Formula  Space group  Case  Theory  Remark  Largest shift of a host atom [Å]
kaliochalcite (KH3Cu2S2O10)  -  neutral S self-interstitial (S_i), supercell of 36 atoms  r2SCAN meta-GGA  -  1.648
AgNCO  R3m  neutral Li interstitial (Li_i), supercell of 32 atoms  r2SCAN meta-GGA  -  3.372
MgSc2Zn  P4/mmm  neutral Sc-on-Mg antisite, 32-atom cell  r2SCAN meta-GGA  -  0.125
bismuth chromium fluoride (BiCrF6)  R-3  neutral Li interstitial (Li_i), supercell of 32 atoms  r2SCAN meta-GGA  -  0.280
intermetallic Mn3Fe4Co  C2/m  neutral H interstitial (H_i), supercell of 32 atoms  r2SCAN meta-GGA  doubtful: the cell may not be fully relaxed  0.189
strontium platinum gold nitride (Sr2PtAuN)  P4/mmm  neutral antisite Au on the Sr sublattice (Au_Sr), supercell of 30 atoms  r2SCAN meta-GGA  -  0.211
SrScPO  Pmc21  neutral Sr vacancy (V_Sr), supercell of 32 atoms  r2SCAN meta-GGA  -  0.491
barium cobalt germanide (Ba3Co4Ge4)  I-43m  neutral Co self-interstitial (Co_i), supercell of 33 atoms  r2SCAN meta-GGA  -  0.593
MgCd2S2Se  Cm  neutral S self-interstitial (S_i), supercell of 36 atoms  HSE06 hybrid DFT  -  1.237
intermetallic PdNiIn4  Fmmm  neutral In self-interstitial (In_i), supercell of 24 atoms  r2SCAN meta-GGA  -  2.292
mercury zinc telluride (HgZn2Te3)  C2  neutral H interstitial (H_i), supercell of 24 atoms  r2SCAN meta-GGA  -  0.485
yttrium indium selenide (YInSe2)  R-3m  neutral H interstitial (H_i), supercell of 28 atoms  r2SCAN meta-GGA  -  0.403
intermetallic SrZr2Pt2  I4/mmm  neutral Sr self-interstitial (Sr_i), supercell of 25 atoms  r2SCAN meta-GGA  -  0.653
intermetallic Co2NiAgAl4  Cmmm  neutral antisite Ag on the Al sublattice (Ag_Al), supercell of 32 atoms  r2SCAN meta-GGA  -  0.219
MgV2O2F6  C2  neutral F self-interstitial (F_i), supercell of 33 atoms  r2SCAN meta-GGA  -  0.566
skutterudite EuFe4P12  -  neutral O interstitial (O_i), supercell of 34 atoms  DFT (PBEsol)  -  0.799
intermetallic Ti2Ta2CoAl7  Imm2  neutral H interstitial (H_i), supercell of 24 atoms  r2SCAN meta-GGA  -  0.095
calcium titanium oxide (CaTiO3)  Imma  neutral O vacancy (V_O) (4-fold site), supercell of 40 atoms  r2SCAN meta-GGA  -  0.130
intermetallic TiAgAl2  I-4m2  neutral N interstitial (N_i), supercell of 36 atoms  r2SCAN meta-GGA  -  0.220
yttrium zirconium oxide (Y2ZrO5)  C2/c  neutral Y self-interstitial (Y_i), supercell of 32 atoms  r2SCAN meta-GGA  -  0.424
lanthanum rhodium germanide (LaRh6Ge4)  P-6m2  neutral N interstitial (N_i), supercell of 33 atoms  r2SCAN meta-GGA  -  0.227
intermetallic MgAg3Ga3  R-3  neutral Mg self-interstitial (Mg_i), supercell of 28 atoms  r2SCAN meta-GGA  -  2.360
Sc2SeS  R3m  neutral C interstitial, 52-atom cell  r2SCAN meta-GGA  -  0.280
intermetallic Ta4W3Ru  Pmmm  neutral N interstitial (N_i), supercell of 32 atoms  r2SCAN meta-GGA  -  0.306